Computed values

Formula	Symmetry	Case	Method	Result
tetragonal CoBe₂	I4/mmm	temperature: 300	PET-OMAD, anharmonic (SCPH), static frequency at 300 K (on a structure that the potential relaxed and DFT didn't)	lowest static optical phonon frequency at Γ (SCPH, ML potential, 300 K) 424 cm-1
Li2TcCl6	P-31m	-	r²SCANh	highest magnetic moment on any atom 2.08 μB; net magnetization 0.00 T; energy of the lowest non-ferromagnetic order relative to the ferromagnetic state -12 meV per magnetic atom
rhombohedral AgNbO₃	R3̄	-	a calculation of effective masses (r²SCAN on PBE0's structure, without spin-orbit coupling)	hole effective mass in the lightest direction 2.05 mₑ; largest principal effective mass of holes 3.82 mₑ; hole density-of-states effective mass 10.13 mₑ; separation ΔE between the top valence band and the next lower band at the hole band edge 0.16 eV; smallest separation ΔE_min to the next band for near-edge hole states 0.00 eV
tetragonal Zn₂HfTiN₄	I4̄	-	r2SCAN	V/N 12.7 A^3/atom
monoclinic Sc₂Zr₂OSe₆	C2/m	-	r²SCAN+rVV10	ρ_calc 4.89 g/cm³; E_coh per atom 5.56 eV per atom
orthorhombic PdTeS	Pca2₁	-	r2SCAN	magnetization M 0.00 μ_B/atom
rhombohedral Ba₂TiPoO₆	R3̄	-	r2SCAN	ion-clamped dielectric constant (r²SCAN) 5.96
orthorhombic Cd₂SbI	Pna2₁	-	r²SCAN+rVV10	magnetization M 0.00 μ_B/atom
rhombohedral LaAgO₂	R3̄m	-	DD-r²SCANH with spin-orbit coupling	smallest vertical gap relative to the band gap Eg, both from DD-r2SCANH 1.04 eV
hexagonal NaSrSb	P6₃/mmc	-	r2SCAN	V/N 31.3 A^3/atom
monoclinic K₂PdBr₂F₂	Cm	-	r2SCAN	V/N 24.9 A^3/atom
tetragonal Li₂TlBi₃F₁₆	P4̄	-	G0W0 with spin-orbit coupling	computed band-gap energy 4.57 eV
cubic PaNiSn	F4̄3m	-	r2SCAN	highest magnetic moment on any atom 0.58 μB; net magnetization 0.15 T; absolute value of the spin polarization at EF 29 %; energy of the lowest non-ferromagnetic order relative to the ferromagnetic state 18 meV per magnetic atom
IrPoI	C2/m	-	r²SCAN+rVV10	computed band-gap energy 0.67 eV
trigonal CaIn₅N₂	P3̄m1	-	r²SCAN+rVV10	enthalpy of formation -0.36 eV per atom
monoclinic Na₂Li₄Br₃Cl₃	Cm	-	r2SCAN	high-frequency dielectric constant ε∞ 2.41; lowest optical phonon frequency at Γ 49 cm-1; maximum zone-center phonon frequency with LO-TO splitting 394 cm-1; mean polar phonon frequency 172 cm-1